Compound; Space group; Case; Method; Remark; Result
bare Cu(110); -; etch step CHF3(g) → CHF2 (on 2 Cu) + F (on 2 Cu) (CHF3 breaking its C-F bond), 1.08 nm² cell; transition-state theory on r²SCAN+rVV10; not checked against measurements; "log10 of the rate of crossing the barrier in s⁻¹ (from the gas at 1 Torr, per free site, 25 °C) -15.4; log10 of the rate of crossing the barrier in s⁻¹ (from the gas at 1 Torr, per free site, 250 °C) -7.2; log10 of the rate of crossing the barrier in s⁻¹ (from the gas at 1 Torr, per free site, 600 °C) -2.6; log10 of the rate constant of crossing the barrier in s⁻¹ (from the adsorbed state, 25 °C) -9.3; log10 of the rate constant of crossing the barrier in s⁻¹ (from the adsorbed state, 250 °C) 0.4; log10 of the rate constant of crossing the barrier in s⁻¹ (from the adsorbed state, 600 °C) 5.7"
amorphous Ga2O3; -; "Ga atom (bonded to 4 O; to 5 O without the defect; 3.44 Å from the defect) at interstitial H (charge +1; as a hydroxyl; nearest metals Ga at 2.4 Å, Ga at 2.4 Å, Ga at 2.8 Å, Ga at 3.0 Å and Ga at 3.3 Å)"; LAK on r²SCAN geometries; "such values missed their lab check; a learned potential made the glass; the sign means little, as η is near 1"; quadrupole coupling C_Q of ⁷¹Ga -5.8 MHz
GaAs (gallium(III) arsenide); -; substitutional tin on the gallium site neighboring a missing arsenic atom, charge +1, spin 1/2, about Cs symmetry, nucleus: Ga with 4 As at 2.45 to 2.46 Å, 7.85 Å from the atom with the most spin; r²SCAN on HSE06 geometries; this charge is never the stable one; net spin on the atom (in its Voronoi cell) 0.026 electrons
Ti2CN; I41/amd; V_C–B complex, 6-fold Ti-coordinated B, relative to the defect-free host, chemical potentials of α-rhombohedral B and pure C; r²SCAN+rVV10 on rescaled r²SCAN geometries; not checked against measurements; solution energy (without zero-point energy) 1.03 eV